With HSE, we obtain for a Si vacancy near the interface of nitrided SiO2 on Si0.75Ge0.25(110) strained to Si (2.7 Å into the Si0.75Ge0.25 from interface 1, at a site bonded to 2 Ge + 2 Si) (remark: one site in one model; its rebonding leaves an atom further out short of a bond; this method missed its lab check) an isotropic Si-29 hyperfine coupling of the atom with the most spin (charge state +1) of -268.6 MHz. Calculations on a Ge vacancy with added H near the interface of pseudomorphic Si0.5Ge0.5 on Si(001) (3.5 Å deep in Si0.5Ge0.5, measured from interface 1) with HSE (remark: one site in one model; this method missed its lab check) yield an isotropic Si-29 hyperfine coupling of the atom with the most spin (charge state 0) of -348.3 MHz. Calculations on an O vacancy with added 2 H near the interface of amorphous La2O3 on amorphous SiO2 (1.6 Å into the amorphous SiO2 from interface 1) with HSE (remark: one site in one model; this method missed its lab check) yield an isotropic Si-29 hyperfine coupling of the atom with the most spin (charge state +1) of -1175.7 MHz. Calculations on O on C's site with added H near the interface of nitrided SiO2 on the polar faces of 4H-SiC (3.3 Å into the 4H-SiC from interface 1, the Si face, (0001), of 4H-SiC against nitrided SiO2) with HSE (remark: one site in one model; this method missed its lab check) yield an isotropic Si-29 hyperfine coupling of the atom with the most spin (charge state 0) of -455.2 MHz. Calculations on a regular Si-Si bond with added 2 H near the interface of SiO2 on relaxed Si0.25Ge0.75(001) (0.7 Å deep in Si0.25Ge0.75, measured from interface 2) with HSE (remark: one site in one model; the passivant doesn't stay bonded at the defect; the defect moves or rebonds away from this site; this method missed its lab check) yield an isotropic Si-29 hyperfine coupling of the atom with the most spin (charge state +1) of -327.1 MHz. With HSE, we obtain for a vacancy on the Si site near the interface of the HfO2/SiO2 layers on Si(001) (Si side of interface 1 (upper Si(001) face adjoining SiO2), depth 1.7 Å, site with 4 Si neighbors) (remark: one site in one model; the defect moves or rebonds away from this site; this method missed its lab check) an isotropic Si-29 hyperfine coupling of the atom with the most spin (charge state +1) of -272.4 MHz. With HSE, we obtain for model 3 of an N-containing O vacancy near the interface of SiO2 on Si(001) (0.4 Å into the a-SiO2 from interface 1) (remark: one site in one model; the defect moves or rebonds away from this site; its rebonding leaves an atom further out short of a bond; this method missed its lab check) an isotropic Si-29 hyperfine coupling of the atom with the most spin (charge state 0) of -263.8 MHz. Calculations on an O vacancy near the interface of SiO2 on Si3N4 (model 2) (a-SiO2 side, 1.3 Å from interface 1, site with 2 Si nearest neighbors) with HSE (remark: one site in one model; this method missed its lab check) yield an isotropic Si-29 hyperfine coupling of the atom with the most spin (charge state -1) of -612.7 MHz.